Simulation summary

Ba₂SrZn₂ [No. 65] by DFT (r2SCAN) => DOS(EF) 0.73 per eV per atom, bare linear specific-heat coefficient γb 8.55 mJ/(mol K²)